Calculated properties

At the PBE+D4 level, V_Rb[0] in trigonal Rb3As5O9 (P31m, #157) (periodic cell with 34 atoms) shows a total spin magnetic moment of the cell of 1 μB and a largest atomic spin magnetic moment of 0.120 μB. According to GGA-PBE, Sn_Sb in monoclinic TaSbO5 (Pm, #6) (site fraction 1/4) (remark: doubtful) has a total spin magnetic moment of the cell of 0.249 μB and a largest atomic spin magnetic moment of 0.031 μB.